Task: estimate the rev-vdW-DF2 result for AsOF (space group P21, no. 4) (biaxially strained by -1% in the (010) plane).
Answer: hole mass (harmonic mean over directions) 1.814 m_e, energy relative to the unstrained cell 0.685 meV/atom and mean in-plane stress, positive in tension -0.323 GPa

Q: What does DFT-r2SCAN give for Ru6CoAg (space group Pm-3, no. 200)?
A: The volume is 14 Å³ per atom.